DFT results

Zr2CoGe (P21/m), (001)-oriented surface, d_slab = 6.9 Å by vdW-DF-cx (remark: doubtful: it includes the strain energy of another functional's geometry) → surface energy per unit area 2.07 J m-2
Ti2WTa2C5 (R3m), neutral C interstitial, 40 atoms per supercell by HISS → average DOS within approximately ±0.4 eV of the Fermi level 0.164 states/eV per atom